Calculated properties

formula, space group, system, method, remark, result
CH₃CH(CH₃)CH₃* → CH₃CH(CH₂)CH₃* + H* on the Al-terminated RuAl(100) surface, -, -, harmonic transition-state theory on rev-vdW-DF2, this method missed its lab check on barriers, "log10 k_fwd (s⁻¹) at 200 °C -2.2; log10 k_fwd (s⁻¹) at 300 °C 0.2; log10 k_fwd (s⁻¹) at 400 °C 1.9; log10 of the reverse rate constant in s⁻¹ at 300 °C, per site at unit coverages 1.0; log10 of the reactive sticking coefficient at 300 °C -11.9"
"In-Ga-Zn-O in the amorphous phase, cation composition In:Ga:Zn = 2:2:1", -, -, r²SCAN, a learned potential made the glass; sensitive to soft modes, ionic part of the static dielectric constant 8.9
monolayer H-MoTe2 on a polar monolayer of α-In2Se3, -, "2×2 on √3×√3 cells, rotated by 30°, the polar layer strained to fit, the polar layer's dipole towards H-MoTe2, which lies on its fourfold side", r2SCAN+rVV10, not checked against measurements, valence band offset (H-MoTe2's edge minus the polar layer's) 0.332 eV; valence band edge of H-MoTe2 relative to the vacuum below the polar layer -6.448 eV; conduction band offset (H-MoTe2's edge minus the polar layer's) 0.266 eV; conduction band edge of H-MoTe2 relative to the vacuum below the polar layer -5.262 eV
gas-phase reaction IrBr3 + H2 → IrHBr2 + HBr, -, -, r2SCAN-D4//PBE0-D3(BJ), not checked against measurements; a ground state's spin is unsure, reaction enthalpy at 298 K 6.3 kJ/mol
otherwise H-covered 4H-SiC(0001), -, "reaction H(g) + CH3* → CH4(g) (abstraction by a radical) at a surface Si atom, a neighbouring Si bears H, 0.98 nm² cell", HSE06-D3(BJ)//r2SCAN+rVV10 with a ωB97M-V cluster correction, r2SCAN+rVV10 missed its lab check on barriers, activation barrier relative to the adsorbed state 1.16 eV; transition-state energy relative to the separated reactants 1.17 eV; reverse barrier from the adsorbed products 1.92 eV
clean Mo(110) surface, -, "tetrakis(dimethylamido)hafnium adsorbed on a full inhibitor layer of bis(dimethylamino)dimethylsilane (bound by SiMe2(NMe2)2 → SiC6H17N2* + ½ H2; 2.0 per nm²), 1.54 nm² surface unit cell", r2SCAN+rVV10, -, "minimum Hf(molecule)–H(inhibitor) distance 3.17 Å; vertical position of the precursor's Hf atom relative to the topmost non-hydrogen atom of the unperturbed layer, positive above 2.5 Å; Bader charge of the adsorbate 0.01 e"
amorphous In-Ga-Zn oxide (In:Ga:Zn = 1:3:6), -, "Ga atom (bonded to 4 O; 2.80 Å from the defect) at interstitial H (charge -1; as a hydroxyl; nearest metals Zn at 2.4 Å, Zn at 2.4 Å, Zn at 2.6 Å, Ga at 2.7 Å and Ga at 2.8 Å)", r²SCAN, "such values missed their lab check; a learned potential made the glass; metals trap two of the electrons, and in HSE06 such forms are almost never as stable as charge +1; includes a lasting rearrangement of the glass", ⁷¹Ga quadrupole coupling C_Q (eQV_zz/h) 16.8 MHz; electric field gradient asymmetry parameter 0.78
triclinic HfZrO₄, "P1̄, no. 2", "Cu-for-Zr substitution, alloy with an ordered atomic arrangement", r2SCAN with HSE06 band edges, less sure for a partly filled d or f shell; the host's gap may be too narrow; this method missed its lab check, transition level ε(+2/+1) measured from the VBM 0.65 eV; transition level ε(+2/+1) measured down from the CBM 4.73 eV; transition level ε(+1/−1) measured from the VBM 0.82 eV; transition level ε(+1/−1) measured down from the CBM 4.56 eV; transition level ε(−1/−2) measured from the VBM 1.89 eV; transition level ε(−1/−2) measured down from the CBM 3.49 eV
bare (001)-oriented C54 TiSi₂ compared to amorphous SiO₂ having 4.1 OH sites per square nanometer, -, "initial uptake of bis(2,4-dimethylpentadienyl)ruthenium with no inhibitor, precursor partial pressure 10 Pa", transition-state theory on optB88-vdW//r2SCAN+rVV10 (no better than guessing on published processes), "r2SCAN+rVV10 missed its lab check on sticking probabilities; first steps on ideal surfaces, not a film's selectivity; one patch of a glass that a learned potential made; the limits are for a further step that takes 1 s or no time; the slab has a lower form; this approach missed its lab check on selectivity; uptake on SiO2 is rough; uptake on TiSi2(001) may be too high", lower limit of log10 of the uptake rate on TiSi₂(001) over that on SiO₂ at 150 °C 0.0; upper bound on log10(r_TiSi₂(001)/r_SiO₂) at 150 °C 6.0
monoclinic (P21/c) ZrO₂ with Al on 3.12% of cation sites and F on 1.56% of anion sites, -, "σ = 0, single SQS configuration, Zr₃₁AlO₆₃F", r2SCAN+rVV10, -, "direction-averaged clamped-strain static permittivity 19.4; ε_min^S (static, smallest principal value) 16.0; intermediate principal static dielectric constant (strain-clamped) 20.6; maximum principal value of the clamped static dielectric tensor (constant strain) 21.7"
hydroxylated m-HfO₂(1̄11) slab with 2.3 singly coordinated and 2.3 bridge-bonded OH groups per nm² of surface, -, "surface Hf atom (bonded to 6 O, and to Cl of the adsorbate; 1.9 Å below the adsorbate-free surface's top heavy atom; one of 2 alike) beside intact adsorbed BCl3, adsorbed at an areal density of 0.76/nm²", r2SCAN ΔSCF on r2SCAN+rVV10 geometries, "its lab check passed, but had no case like this; a bond of the surface opens; less sure for a transition metal in a compound", Hf 4f7/2 BE shift from the substrate signal 0.07 eV; Hf 4f7/2 BE shift from the substrate line (initial-state part only) 0.03 eV; Hf 4f7/2 core-level shift from the substrate line (final-state part only) 0.04 eV
bixbyite In₂O₃, "Ia3̄, no. 206", "Y-for-In substitution, lowest formation energy configuration for each q", r²SCAN, not checked against measurements, minimum principal component of the elastic dipole tensor for q = 0 (positive = expansive) 3.4 eV; intermediate eigenvalue of the elastic dipole tensor in charge state 0 (positive for lattice expansion) 5.2 eV; largest principal value of the elastic dipole tensor in charge state 0 (positive for lattice expansion) 6.1 eV
"single Cu adatom on fluorinated α-Al2O3(0001), with 15.3 bridging F per nm²", -, non-reacted adsorption configuration, HSE06+D3(BJ)//r2SCAN+rVV10, the same calculation in r2SCAN+rVV10 missed its lab check, E_bind vs. free atom (> 0 if bound) 0.23 eV
regular gallium-oxygen bond near the interface of amorphous HfO₂ on amorphous InGa₃Zn₂O₈, -, "2.2 Å into the amorphous InGa3Zn2O8 from interface 1, total charge 0, reaction: Ga-O + NH3 → Ga-NH2 + H-O", r²SCAN, "one path at one site in one model; more than one step, with one saddle converged; not checked against measurements", forward reaction barrier 1.05 eV
antipolar orthorhombic (Pbca) ZrO2 with Ga on 3.12% of the cation sites and F on 1.56% of the anion sites, -, "stress-free, one quasi-random Zr31GaO63F cell", r²SCAN, not checked against measurements, "pseudocubic lattice parameter, shortest axis 5.041 Å; middle pseudocubic lattice parameter 5.096 Å; longest edge of the pseudocubic cell 5.264 Å"
amorphous SiO2 with 4.1 OH per nm², -, "C atom (in C4H12NSi; bonded to 3 H and Si; one of 2 alike) of the adsorbed product of the step O-H* + SiMe2(NMe2)2 → O-SiMe2(NMe2)* + HNMe2, coverage 0.69 per nm²", HSE06 ΔSCF on r2SCAN+rVV10 geometries, "its lab check passed, but had no case like this; one small patch, and a learned potential made the glass; the surface is metastable, as it has a lower form; the product may have lower forms", carbon 1s ionisation energy referred to the adsorbate-free surface's vacuum level after calibration against a single measured line 290.01 eV
gaseous (SiCl3)2O⁺, -, "doublet, cation of: hexachlorodisiloxane", ωB97X-D3(BJ), -, Hirshfeld spin density on each silicon atom 0.01; Hirshfeld spin population ρ_spin(O) 0.00
gaseous Si(OH)2, -, name: dihydroxosilicon, ωB97M-V//ωB97X-D3(BJ), not checked against measurements, IP_vert 9.74 eV; IP_ad 9.12 eV
F-43m phase of SiGe with Tl-for-Si substitution at 6.25% of the Si positions (doping level 1.5×10²¹ cm⁻³), -, "neutral dopants arranged periodically in an ordered alloy, fixed undoped r2SCAN cell, without spin-orbit interaction", r²SCAN, not checked against measurements, doping-induced shift of the lowest VBM-derived level -0.893 eV; spectral weight of the lowest VBM-derived level 15 %; Ev(doped) − Ev(undoped) for the second-lowest sublevel of the split edge 0.320 eV; Bloch spectral weight of the second level of the split VBM in order of increasing energy 81 %
c-Si, -, "N at a substitutional site adjacent to Zn at a substitutional site, charge -1, atom: N with 3 Si at 1.86 Å, part of the defect", HSE06 ΔSCF on r2SCAN geometries, such values missed their lab check; one k-point can split like atoms by about 0.3 eV, ΔEB(N 1s) relative to N_Si (q = -1) 0.60 eV
unimolecular decomposition of GeH₂FCl(g) to GeH₂Cl(g) and F(g), -, -, ωB97M-V//ωB97X-D3(BJ), not checked against measurements, bond dissociation energy at 0 K 5.35 eV
dissociation of adsorbed Ta(NH₃)Cl₃ to adsorbed TaCl₃ and NH₃ on N-terminated ε-TaN(101̄1), -, -, optB88-vdW//rev-vdW-DF2, the same calculation in rev-vdW-DF2 missed its lab check, activation barrier relative to the adsorbed reactant 0.92 eV
bare Cu(111), -, "reaction RuCp2 → C10H9Ru* + H* (by C-H scission; RuCp2 = bis(cyclopentadienyl)ruthenium) at a full inhibitor layer of pyridine (bound by pyridine → C5H4N* + ½ H2; 4.7 per nm²), 1.48 nm² cell, gas at 10 Pa", transition-state theory on rev-vdW-DF2//r2SCAN+rVV10, "not checked against measurements; from a constrained structure, not a true saddle; the inhibitors move aside, over an unknown barrier; with estimated vibrations", "activation energy of the reaction from the adsorbed state, from the local Arrhenius slope at 250 °C 4.57 eV; log10[k(250 °C)/s⁻¹] for the adsorbed precursor state reacting -31.3; log10 of the reactive sticking probability at 250 °C -43.8"
InAs, F-43m, "Mn on In's site at the coherent twin boundary on (111), a rotation twin, charge -1", PBEsol on r2SCAN geometries, not checked against measurements, "dopant segregation energy at the site closest to the fault plane, taken from the side of the polar fault with the lower dopant energy, negative values meaning segregation is favored -0.001 eV; minimum segregation energy over sites near the planar fault, for the side of the polar fault on which the defect has the lower energy, negative if bound to the fault -0.003 eV"